1. ZrSSe [Cm], 2D sheet, 2L: rVV10 cleavage energy 0.40 J m⁻²
2. MgZnTe2 [P-4m2], Ag substitutional on Zn, sublattice concentration 1/8: GGA-PBEsol calculated widest DOS gap near the Fermi level E_F 1.462 eV, calculated occupied-unoccupied gap 0.000 eV
3. YNi2B2C [I4/mmm]: GGA-PBE formation enthalpy -0.54 eV/atom
4. ZnI2 [P42/nmc], 2D sheet, layer count 1: rVV10 valence band maximum below the vacuum level 6.03 eV
5. CoAlO3 [R-3], (0001) face, 17.1 Å thick film: TPSS valence band maximum below the vacuum level 6.17 eV
6. BN, thin (10-10)-oriented layer, ~9 Å thick, outermost B replaced by In: GGA-PBEsol electron affinity (EA) 4.40 eV
7. WMo2 [Fmmm], (0 1 0) face, 6.7 Å thick film: DFT-LDA WF 5.04 eV
8. GaAl2P2Sb [P3m1], neutral antisite Sb on the Ga sublattice, vs. pure elements, 24 atoms/cell: PBE+D3(BJ) (remark: doubtful: it includes the strain energy of another functional's geometry) defect formation enthalpy ΔH_f 2.26 eV
9. Sc2AlB5N8 [Cm]: PET-OMat-S (machine-learned potential) (remark: doubtful: the cell and its end members may not have kept one structure) enthalpy of mixing ΔH_mix from the Cm end members Al3B5N8 and Sc3B5N8 46.40 meV per atom
10. CdZn3O4 [Cm], In substitutional on Zn (site 5 of 6), sublattice concentration 1/12: GGA-PBE substitution energy E_sub 0.20 eV
11. Hf2N2O [I4/mmm], neutral N self-interstitial, periodic cell with 25 atoms: GGA-PBEsol calculated occupied-unoccupied gap 0.606 eV
12. 1T-CrTe2 [P-3m1], sheet, 4 layers: rev-vdW-DF2 net magnetic moment μ 0.81 Bohr magnetons per atom